compound  space group  case  theory  remark  magnetic moment per atom [Bohr magnetons per atom]  measured
AgCuCoIn  F-43m  10 GPa  PBEsol  -  0.11  -
K2NiSn2O6  C2221  -  PBE+U  -  0.18  -
Bi2FeAlO6  R3  +1.5% isotropic strain within the (0001) plane  WC  -  0.50  -
ReSeTe  P-6m2  -  LDA  -  0.00  -
L12 Ni3Mn  Pm-3m  -  PBEsol  -  1.17  saturation moment per atom 1.02 μB (Cu3Au type (L1_2))
CrNbF6  I4/mmm  +1.5% isotropic strain within the (001) plane  PBE+U  -  0.38  -
VReO3F2  Cmcm  -  r2SCAN  -  0.45  -
τ-manganese aluminum  P4/mmm  -  r2SCAN+rVV10  -  1.32  -
Mn3CoNi4  Cmmm  -1.6% isotropic strain within the (001) plane  PBE  doubtful  1.83  -
VSn2S3Se3  P3m1  under biaxial strain of -3% in the (0001) plane, other dimensions fixed  PBE+D3(BJ)  -  0.11  -
VFeO3  R-3  -  PBE+U  -  0.60  VFeO3 (phase not stated): saturation moment per atom 0.03 μB (4.2 K, at 11 kG, weak net moment, vibrating coil magnetometer)
R-phase bismuth ferrite  -  under biaxial strain of +2.25% in the (0001) plane, other dimensions fixed  PBEsol  -  0.00  BiFeO3 (perovskite): saturation moment per atom 0.01 μB (in a saturating field, 5 K, weak ferromagnetism of canted antiferromagnet, epitaxial film, SQUID magnetometry)